DFT results

Formula & Space group & Functional & Remark & Energy of mixing from Zn2Sn2PSb3 and Zn2Sn2PBi3 in the C2 structure [meV/atom] \\
\hline
Zn$_{2}$Sn$_{2}$PBiSb$_{2}$ & #5 & r2SCAN meta-GGA & doubtful: it includes the strain energy of another functional's geometry & -2.611 \\